Compound & Method & Adatom–surface-atom exchange energy [eV] \\
\hline
Ir/Cu(100) (single adatom) & r²SCAN+rVV10 & -1.143 \\